cubic Y<sub>2</sub>O<sub>3</sub> (space group Ia-3, cubic), vanadium-for-Y substitution, at the 24d position, 6 × O at ⟨d⟩ = 2.28 Å | HSE06 hybrid DFT (remark: this charge state isn't settled) | d<sub>NN</sub>(V–O) at q = +3: 1.73 Å | Δr(V) from the lattice site, q = +3: 0.23 Å
rutile TiO2 (space group P42/mnm), vanadium (V, which isn't a vacancy) on Ti's site | r2SCAN meta-GGA | d<sub>NN</sub>(V–O) at q = 0: 1.78 Å | Δr(V) from the lattice site, q = 0: 0.13 Å | d<sub>NN</sub>(V–O) at q = -1: 1.98 Å | Δr(V) from the lattice site, q = -1: 0.00 Å | d<sub>NN</sub>(V–O) at q = -2: 2.00 Å | Δr(V) from the lattice site, q = -2: 0.00 Å
β-Ga<sub>2</sub>O<sub>3</sub> (space group C2/m, monoclinic), vanadium-for-Ga substitution, at the 4i position with 6 O nearest neighbours at 2.00 Å on average | r2SCAN meta-GGA | d<sub>NN</sub>(V–O) at q = +2: 1.77 Å | Δr(V) from the lattice site, q = +2: 0.11 Å | d<sub>NN</sub>(V–O) at q = +1: 1.87 Å | Δr(V) from the lattice site, q = +1: 0.04 Å | d<sub>NN</sub>(V–O) at q = 0: 1.95 Å | Δr(V) from the lattice site, q = 0: 0.02 Å